First-principles data

[r²SCAN ΔSCF] amorphous InGaZnO_x (In/Ga/Zn molar ratio 3/2/1), O atom (neighbours Ga at 1.97 Å (which has 4 O), Zn at 1.99 Å (4 O), In at 2.18 Å (5 O), In at 2.22 Å (6 O); 2.63 Å from the defect) at an O vacancy holding one H (charge +1; as H on metal; the missing O was bonded to 1 In, 1 Ga and 1 Zn; nearest metals Ga at 1.7 Å, In at 2.0 Å, Zn at 3.2 Å, Ga at 3.2 Å and In at 3.7 Å) (remark: not checked against measurements; a learned potential made the glass; includes a lasting rearrangement of the glass; without the cell's charged background, about 0.2 eV higher per unit of positive charge): O 1s chemical shift in binding energy, referenced to the average of all O sites in the defect-free film = 0.40 eV
[r²SCAN on HSE06 geometries] cubic Y2O3 (space group Ia-3), defect pair of aluminum replacing yttrium and an oxygen vacancy (Al_{Y}–V_{O}), defect charge +1, S = 1/2, Y position (6 × O, d_avg = 2.28 Å), ~C1 point symmetry: total aluminum spin population = 0.02 electrons, total oxygen spin population = 0.31 electrons, total yttrium spin population = 0.67 electrons
[r²SCAN+rVV10] Si0.5Ge0.5(100)-2×1 with one H saturating the dangling bond of each dimer atom, etch step (*Ge)(*Si)Ge(OH)2 + H2O(g) → (*Si)Ge(OH)3 + *GeH (H2O breaking the Ge-Ge back bond; once the site has reacted with 1 H2O), at the Ge coordinated before reaction to two O (1.79, 1.80 Å), one Si (2.40 Å) and one Ge (2.44 Å), the 2.44 Å bond breaking, 1.22 nm² cell (remark: one random arrangement of the alloy): Ge-O distance at the transition state (a bond that the reaction forms) = 1.88 Å, Ge-H distance at the transition state (a bond that the reaction forms) = 1.81 Å, scissile O–H bond length in the transition structure = 1.19 angstrom, scissile Ge–Ge bond length in the transition-state geometry = 3.78 angstrom, lower bound on the magnitude of the TS imaginary frequency = 582 cm⁻¹
[harmonic transition-state theory on rev-vdW-DF2] MoOCl3* → MoOCl2* + Cl* on Mo(110) precovered with 10.7 Si/nm², surface cell area 1.12 nm² (remark: this method missed its lab check on clean surfaces' barriers; the surface itself rearranges; may be too fast, as any rise to the separated fragments isn't counted): decadic logarithm of the forward rate coefficient in s⁻¹ at 200 °C = 10.3, decadic logarithm of the forward rate coefficient in s⁻¹ at 300 °C = 10.8, decadic logarithm of the forward rate coefficient in s⁻¹ at 400 °C = 11.1